First-principles data

Calculations on the etch step (*O)3Si(OH) + HF(g) + NH3(g) → (*O)2SiF(OH) + *OH + NH3(g) (HF breaking the Si-O back bond, with NH3 as the proton's relay) on SiO2 (amorphous) with 2.1 × 10¹⁴ OSiMe3/cm² and 2.1 × 10¹⁴ OH/cm² (reaction site: Si, initial bonds to O: 1.60, 1.61, 1.62 and 1.65 Å, bond broken: 1.61 Å, cell area: 1.45 nm²) with transition-state theory on RPBE//r2SCAN+rVV10 (remark: r2SCAN+rVV10 missed its lab check on barriers; a lower path may exist; a proton is already shared or passed in the adsorbed state; one patch of a glass that a learned potential made; one site of one small amorphous model; the products lie above the transition state) yield a log10(k/s⁻¹) for barrier crossing from the adsorbed state at 25 °C of -10.9 and a log10(k/s⁻¹) for barrier crossing from the adsorbed state at 250 °C of -0.4.
With transition-state theory on rev-vdW-DF2//r2SCAN+rVV10, we obtain for the reaction N-H* + W(NtBu)2(NMe2)2 → N-W(NtBu)(NHtBu)(NMe2)2* (addition across a double bond) on β-Si3N4(0001) functionalized with 6.0 NH2 and 6.0 NH per square nanometer (1.50 nm² surface cell) (remark: not checked against measurements) a log10(k/s⁻¹) from the adsorbed state at 100 °C of -11.1, a log10(k/s⁻¹) from the adsorbed state at 200 °C of -6.0, a log10(k/s⁻¹) from the adsorbed state at 300 °C of -2.7 and a log10(k/s⁻¹) from the adsorbed state at 400 °C of -0.4.
Calculations on the reaction F* + H* → HF(g) (recombinative desorption) at the two atoms of one dimer (Si-F and Si-H) on otherwise Cl-covered Si(001)-2×1 (2.36 nm² cell) with transition-state theory on rev-vdW-DF2//r2SCAN+rVV10 (remark: r2SCAN+rVV10 missed its lab check on barriers; the products lie above the transition state; the saddle may be that of another motion) yield a common logarithm of the barrier-crossing rate coefficient in s⁻¹ at 400 °C of -5.3, a common logarithm of the barrier-crossing rate coefficient in s⁻¹ at 600 °C of -0.8, a common logarithm of the barrier-crossing rate coefficient in s⁻¹ at 800 °C of 2.1 and a common logarithm of the barrier-crossing rate coefficient in s⁻¹ at 1000 °C of 4.0.